First-principles data

crystal	space group	case	theory	remark	result
MgO	-	substitutional manganese impurity at the magnesium site, neutral, 5 unpaired electrons	PBEsol (partly with r2SCAN force constants) + T-matrix	not checked against measurements; leaves out scattering by the defect's spin or reorientation	lowest resonant phonon-scattering frequency, sharp or broad, from the scattering phase shifts 5.6 THz
theta-Al₂O₃	#12	substitutional gallium impurity at the aluminum site neighboring a substitutional nitrogen impurity at the oxygen site, charge 0, spin 1/2, on the Al site with 4 O at a mean 1.77 Å and the O site with 3 Al at a mean 1.79 Å, about C1 symmetry	r2SCAN on HSE06 geometries	-	total spin population on the Al atoms -0.01 electrons; total spin population on the Ga atoms 0.00 electrons; total spin population on the N atoms 0.84 electrons; total spin population on the O atoms 0.16 electrons
initially clean Mo(100) surface with F at a coverage of 1.3 × 10¹⁴ cm⁻²	-	recoil ejection of MoF from the surface, kick along the outward normal to the group MoF as a whole with ligands that it shared with its neighbours, which has 9 Mo-Mo and 1 F-Mo bonds to the surface and whose Mo lies 1.69 Å below the highest atom, 0.79 nm² cell at 0 K, one trajectory after a recoil of 7.926 eV	r2SCAN molecular dynamics	-	normal kinetic energy of MoF at 15.34 fs 6.54 eV; normal kinetic energy of MoF at 31.83 fs 4.88 eV; normal kinetic energy of MoF at 50.34 fs 3.65 eV; normal kinetic energy of MoF at 73.02 fs 2.62 eV; normal kinetic energy of MoF at 99.17 fs 1.82 eV; normal kinetic energy of MoF at 127.81 fs 1.22 eV
1L-NbOI₂ (NbOI₂-type)	-	at +1% biaxial strain, relaxed from a polar start	HSE06 on r2SCAN+rVV10 geometries	not checked against measurements	in-plane polarization P_2D 142 pC/m; Z_eff per metal atom over its polar displacement 9.0 e
unsupported 6-cation-layer (100) slab cleaved from ferroelectric o-ZrO₂ (Pca21)	-	polar axis c, 1×2 cell, bare, doped with 2 Sc for Zr and 1 O vacancy per 51 Å² cell, dopants in the outermost cation layer	LDA on r2SCAN+rVV10 geometries	the same calculation in r2SCAN+rVV10 missed its lab check; the doped film is only metastable; includes a rearrangement of a face with the dopants in the middle	segregation energy relative to the film centre, negative if favourable -0.654 eV per Sc
hydrogen-covered AlN(0001)	-	neutral Sc atom on Al's site, H on three top atoms in four, 1.00 nm² cell	r2SCAN+rVV10	includes a rearrangement of the surface	Bader charge of the Sc atom (in the top atomic layer (a covered site)) 1.96 e; Bader charge of the Sc atom (in the top atomic layer (a threefold site)) 1.94 e; q(Sc) from Bader partitioning, layer 3 1.88 e; Bader atomic charge of Sc in the fifth atomic layer from the surface 1.89 e
few-layer MoS₂ (N = 6) with AbA BcB AbA CaC AbA BcB stacking	-	sites lettered from the bottom, anions in capitals	optB86b-vdW	not checked against measurements	site-averaged electrostatic potential difference φ_2 − φ_1 (layers indexed bottom to top) -48.5 mV; site-averaged electrostatic potential difference φ_3 − φ_2 (layers indexed bottom to top) 57.9 mV; site-averaged electrostatic potential difference φ_4 − φ_3 (layers indexed bottom to top) 58.3 mV; site-averaged electrostatic potential difference φ_5 − φ_4 (layers indexed bottom to top) -58.4 mV; site-averaged electrostatic potential difference φ_6 − φ_5 (layers indexed bottom to top) -66.5 mV
bare Pt(111) surface	-	ordered monolayer of the phosphonic acid C18H39O3P (R-PO(OH)2 → RPO3* + H2, R = octadecyl), 5 molecules per nm², 1 per cell	rev-vdW-DF2	-	gauche defect count of the molecular tails 0 per cell; average number of bonds formed with the substrate 3 per molecule; mean molecule–substrate oxygen–platinum bond distance 2.06 Å
m-HfO₂	-	substitutional lutetium impurity at the hafnium site neighboring a substitutional silicon impurity at the hafnium site, charge 0, spin 1/2, about C1 symmetry, nucleus: Hf with 7 O at 2.02 to 2.32 Å, 2.11 Å from the atom with the most spin	DD-PBE0 on HSE06 geometries	a lower, rearranged state exists; the isotropic part lacks core polarization	¹⁷⁷Hf Fermi contact hyperfine interaction -9.39 MHz; ¹⁷⁷Hf anisotropic hyperfine parameter b (A∥ = a + 2b) 0.71 MHz
redox couple [GeF(OH)₃(H₂O)] + 2 e⁻ ⇌ [GeOF(OH)]²⁻ + 2 H₂O (aq)	-	-	r2SCAN-D4/SMD//B3LYP-D4 with 12 explicit outer waters	the method's mean absolute error on like measurements is 0.30 V	standard-state reduction potential referenced to SHE -0.86 V
H-covered InN(000-1)	-	reaction GaH(g) + H* → GaH2* (insertion in a surface bond) at a surface N atom, H on three top atoms in four, 1.30 nm² cell	r2SCAN+rVV10	not checked against measurements	forward reaction barrier from the adsorbed state 1.26 eV; energy of the transition state above the separated reactants -0.46 eV; activation energy for the back reaction 1.22 eV
Ru(CO)₄(ads) on RuAl(100) (Al-term., 5.6 CH₃/nm² preadsorbed)	-	1.07 nm² cell	rev-vdW-DF2	the layer rearranges into a higher form than its reference, and a lower one may exist	d_max(C-O) within the adsorbate 1.31 Å